Simulation summary

| Crystal | Space group | System | Functional | Remark | Static dielectric constant κ | experiment |
|---|---|---|---|---|---|---|
| LiNbO3-type MgTiO₃ | - | - | PBEsol | - | 23.6 | MgTiO3 (R-3): static permittivity 17 (ceramic, at 5 GHz) |
| Ag₂InBS₄ | I4̄, no. 82 | (001) in-plane biaxial strain of +1% | PBEsol | doubtful | 11.2 | - |